Computed values

ordered Ta0.5Nb0.5S2 in P-6m2, hexagonal, (1+1) SL by rVV10 -> mean density of states in a window of roughly ±0.4 eV centred on EF 0.692 states/eV per atom, GH 30.71 GPa, isotropic Young's modulus in the Voigt–Reuss–Hill (VRH) scheme 77.15 GPa, max. Γ phonon freq. (computed cell) 379.7 cm^-1, νH 0.256
LaRhBN in P4/nmm, tetragonal by rev-vdW-DF2 -> mean density of states in a window of roughly ±0.4 eV centred on EF 0.227 states/eV per atom
ordered Cd0.5Hg0.5Se in P4/mmm, tetragonal, (3+3) SL by PBEsol -> mean density of states in a window of roughly ±0.4 eV centred on EF 0.394 states/eV per atom
dizirconium carbide in P-3m1, trigonal by r2SCAN -> mean density of states in a window of roughly ±0.4 eV centred on EF 0.734 states/eV per atom
Au3GaTe2Se2 in Fmm2, 1 + 1 superlattice by r2SCAN -> mean density of states in a window of roughly ±0.4 eV centred on EF 0.458 states/eV per atom
hcp indium metal in P6_3/mmc, hexagonal by GW (G0W0 from PBEsol) -> mean density of states in a window of roughly ±0.4 eV centred on EF 0.463 states/eV per atom
VPt4 in I4/m, tetragonal by MS-B86bl -> mean density of states in a window of roughly ±0.4 eV centred on EF 1.118 states/eV per atom
SrCuAlN in P4/nmm, tetragonal by PBEsol+D3(BJ)-ATM (remark: doubtful) -> mean density of states in a window of roughly ±0.4 eV centred on EF 0.290 states/eV per atom
Ru2NiPt8Au in Pmm2, orthorhombic, (1+1) SL by HISS -> mean density of states in a window of roughly ±0.4 eV centred on EF 0.428 states/eV per atom, spin polarization around the Fermi energy -36.48 %, largest local magnetic moment (spin contribution) 2.622 μB
TaTiSi in P4/mbm, tetragonal, (1+1) SL by optB88-vdW -> mean density of states in a window of roughly ±0.4 eV centred on EF 0.626 states/eV per atom
PtPdNiAl in Pmmm, orthorhombic by LDA -> mean density of states in a window of roughly ±0.4 eV centred on EF 0.892 states/eV per atom, spin polarization around the Fermi energy -7.20 %, largest local magnetic moment (spin contribution) 0.141 μB
TaMo4 in I4/m, tetragonal by SG4 -> mean density of states in a window of roughly ±0.4 eV centred on EF 0.506 states/eV per atom
ordered Mo0.5W0.5Cr2 in F-43m, cubic, (1+1) SL by r2SCAN -> mean density of states in a window of roughly ±0.4 eV centred on EF 1.234 states/eV per atom
elemental gallium in Cmcm, orthorhombic by PBEsol -> mean density of states in a window of roughly ±0.4 eV centred on EF 0.349 states/eV per atom
SrMgPd2Si2 in P-3m1, trigonal by PBEsol -> mean density of states in a window of roughly ±0.4 eV centred on EF 0.408 states/eV per atom
Sr2FeRuO6 in Fm-3m, cubic by PBEsol+SOC -> mean density of states in a window of roughly ±0.4 eV centred on EF 0.640 states/eV per atom, largest local magnetic moment (spin contribution) 3.665 μB, magnitude of the largest atomic orbital magnetic moment 0.078 μB
phi-AgIn2 by vdW-DF-cx -> mean density of states in a window of roughly ±0.4 eV centred on EF 0.398 states/eV per atom
LaAg2Al2 in I4/mmm, tetragonal by HSE06 -> mean density of states in a window of roughly ±0.4 eV centred on EF 0.487 states/eV per atom
ScCuSi in Pnma, orthorhombic by vdW-DF-cx -> mean density of states in a window of roughly ±0.4 eV centred on EF 0.415 states/eV per atom
MoWSiGe3 in Amm2, 1 + 1 superlattice by r2SCAN -> mean density of states in a window of roughly ±0.4 eV centred on EF 0.181 states/eV per atom, GH 165.3 GPa, isotropic Young's modulus in the Voigt–Reuss–Hill (VRH) scheme 385.9 GPa, νH 0.167, speed of sound (longitudinal, polycrystalline) 6.447 km/s, transverse sound velocity vt of the polycrystalline aggregate 4.077 km/s
ordered IrSn0.5Ge0.5 in Pmma, orthorhombic, (1+1) SL by optB88-vdW -> mean density of states in a window of roughly ±0.4 eV centred on EF 0.390 states/eV per atom
ordered Zr0.5Ti0.5Al3 in P4/nmm, tetragonal, (2+2) SL by r2SCAN -> mean density of states in a window of roughly ±0.4 eV centred on EF 0.298 states/eV per atom
Ga2AlBP3Sb in P3m1, trigonal, (2+2) SL by HSE06 -> mean density of states in a window of roughly ±0.4 eV centred on EF 0.113 states/eV per atom
TiCo in Pm-3m, cubic by AM05 -> mean density of states in a window of roughly ±0.4 eV centred on EF 1.257 states/eV per atom, spin polarization around the Fermi energy 4.22 %, largest local magnetic moment (spin contribution) 0.409 μB